Computed values

| compound | case | theory | remark | length of the new W-O bond in the product [Å] |
|---|---|---|---|---|
| 4H-SiC(0001), with one OH on each top Si atom | reaction O-H* + WF6 → O-WF5* + HF (first ligand exchange), 0.98 nm² cell | r²SCAN+rVV10 | on the hexagonally stacked one of this polytype's two terraces | 1.85 |